Simulation summary

InP (F-43m), O on P's site at the In core of the 90° Shockley partial, Burgers vector 1/6⟨112⟩, line along ⟨110⟩, glide plane (111), core structure: glide set, with the double-period reconstruction, one defect per 16.7 Å of line | DFT-r2SCAN | distance between O and its closest neighboring atom at the core, charge +1 2.25 Å | Löwdin charge on O at the dislocation core in charge state +1 -0.72 e | lowest-energy site to core center distance (q = +1) 5.3 Å | Voronoi excess volume, before segregation, of its most favourable core site at charge +1 -1.9 %
SiC (P63mc), interstitial O at the Si core of the basal 90° Shockley partial, 4H polytype, Burgers vector 1/3⟨1-100⟩, line along ⟨11-20⟩, glide plane (0001), core structure: glide set, with the single-period reconstruction, one defect per 12.3 Å of line | DFT-r2SCAN | shortest interatomic distance from O in the bulk crystal (charge state 0) 1.41 Å | Löwdin partial charge of O in the bulk for the 0 charge state -0.57 e | bulk defect relaxation volume (q = 0) 10.0 Å^3